Task: estimate the PBEsol ΔSCF on r2SCAN+rVV10 geometries result for a C atom (bonded to 3 H, and to Si of the surface) of intact adsorbed AlMe3 on dried a-SiO2 slab with a free OH coverage of 1.4 nm⁻² and strained Si exposed at the surface (surface coverage 0.69 nm⁻²) (remark: its lab check passed, but had no case like this; one small patch, and a learned potential made the glass; the surface is metastable, as it has a lower form; partly dissociated, with a bond stretched by over 18%; at best metastable, as a reacted form is lower).
Answer: core-level C 1s binding energy (from the vacuum level of the adsorbate-free surface, calibrated to one measured line) 290.54 eV